PF3 (Cm) by the Bethe-Salpeter equation for an X-ray absorption spectrum (on r2SCAN's bands) → cross-section at the first peak of the P K edge by the Bethe-Salpeter equation 1.27 Mb